Computed values

formula, space group, case, measured, theory, remark, result
Mg2AlGe2P5, P21, -, -, HSE06, -, computed band-gap energy 2.1 eV
PtP4F12, I-43m, (110) surface plane, -, r2SCAN+rVV10, -, ionization potential (IP) 7.0 eV
CsTa2Se4, P-6m2, -, -, r2SCAN, -, volume per atom 28 A^3/atom
Ta2NbCo3Si3, Imm2, -, -, HSE06, -, B (HSE06) 223 GPa; HSE06 shear modulus G 128 GPa; Young's modulus E from the HSE06 hybrid functional 323 GPa
InBF4, Pnma, (001) surface, -, r2SCAN+rVV10, -, ionization potential (IP) 6.9 eV
Sc2HfPb2N2, P-3m1, -, -, r2SCAN, -, volume per atom 18 A^3/atom
vanadium(III) oxide hydroxide, I4/m, -, -, "PBEsol, with faces that a learned potential relaxed and DFT didn't", -, E_form of a 5 nm particle from MLFF-relaxed slabs not re-relaxed in DFT -1.734 eV atom⁻¹
Sc7HfV7O28(CO4), Cm, (22-1) surface, -, r2SCAN, -, specific surface energy 0.9 J m-2
Ti2VO6, P42/mnm, -, -, r2SCAN+U+rVV10, -, crystallographic density D_x 4.40 g/cm³; signed distance to the hull of all other phases (positive above) 19 meV per atom
KWO3, Pm-3m, (310) surface plane, -, r2SCAN+rVV10, -, work function 3.3 eV
calcite-type magnesium carbonate, -, chlorine interstitial (Cl_i), -, "the study of a defect (r2SCAN, against HSE06's band edges, with one trapped carrier's self-interaction removed)", -, "formation energy of the defect with the Fermi level at mid-gap, under growth conditions that favour it 5.44 eV; interstitial incorporation energy of chlorine from its elemental phase, with the Fermi level at the centre of the band gap 4.24 eV"
Bi2Ni(TeO6)(SeO4)2, P-31c, (0001) surface plane, -, r2SCAN+rVV10, -, ionization potential (semilocal DFT) 9.42 eV; semilocal electron affinity χ = E_vac − E_C 8.50 eV
VBO4, P3121, -, -, r2SCAN, -, computed direct band gap 3.45 eV
thallic chloride, Pnnm, (013) surface plane, -, band alignment in G0W0 (on r2SCAN's bands), -, E_vac − E_VBM at the G0W0 level 9.49 eV; EA (G0W0) 6.55 eV
PbCd5O4(BO3)2, Pnma, -, -, r2SCAN, -, volume per atom 13 A^3/atom
YCuMg3S5, C2/m, -, -, r2SCAN, -, computed direct band gap 2.02 eV
NaSr4CuSb2Te2, Pmmn, -, -, r2SCAN+rVV10, -, enthalpy of formation -1.3 eV atom⁻¹
Na2ZnCoO4, P2/c, -, -, r2SCAN, -, compression modulus 129 GPa
Mg2Si2As3P, C2, -, -, r2SCANh, -, volume per atom 23 A^3/atom
Ni2Pt7, Immm, -, -, r2SCAN, -, crystallographic density D_x 18.92 g/cm³; signed distance to the hull of all other phases (positive above) 43 meV per atom; cohesive energy E_c 5.50 eV atom⁻¹; density of states at the Fermi level 1.06 per eV per atom
YCoSi, Pnma, -, -, r2SCAN, -, largest atom-resolved magnetic moment 1.09 Bohr magnetons; magnetic polarization J 0.00 T; unsigned degree of spin polarisation at E_F 0.00 %; energy change from FM to the most stable non-FM ordering -40 meV per magnetic atom
Ba3Pt2Bi7, P2/m, -, -, r2SCAN+rVV10, -, volume per atom 32 A^3/atom
Ca7BeMn8Te8O48, P3, -, -, HSE06, -, computed band-gap energy 3.6 eV
NiPtSi2, P21/m, (111) surface plane, -, RPBE, "on (111), nearest to Ni and Si", "final-state energy E_FS for H2 dissociation (adjacent fragments, RPBE) -0.31 eV"
Ge2SeS, R3m, -, -, r2SCAN+rVV10, -, volume per atom 22 A^3/atom
HgSi2O4, R-3m, hydrogen interstitial (H_i), -, "the study of a defect (r2SCAN+rVV10, against HSE06's band edges)", -, "formation energy of the defect with the Fermi level at mid-gap, under growth conditions that favour it 1.51 eV"
AcOCl, P4/nmm, -, density 7.23 g/cm³ (tetragonal), r2SCAN, -, crystallographic density D_x 7.14 g/cm³; signed distance to the hull of all other phases (positive above) -235 meV per atom; cohesive energy E_c 6.07 eV atom⁻¹
Cu2WTe4, P-421c, -, -, rev-vdW-DF2, -, volume per atom 30 A^3/atom
Sm2Ni2Si2Br, P-4m2, -, -, r2SCAN, 4f moments left out, total magnetic moment per atom 0.0 μB/atom
Mg2Pd6B, P-3m1, -, -, r2SCAN, -, volume per atom 15 A^3/atom
ditin(II) oxide sulfate, P-421c, (110) surface plane, -, r2SCAN, -, ionization potential (IP) 7.1 eV
monoclinic copper monoxide, -, (100) surface plane, -, r2SCAN+U+rVV10, -, specific surface energy 1.7 J m-2